Calculated properties

Compound	Symmetry	Theory	Average volume per atom [Å³ per atom]
MnFe	R3̄m	PBEsol	10.1
BiSbV₂O₈	Pnc2	PBEsol	13.1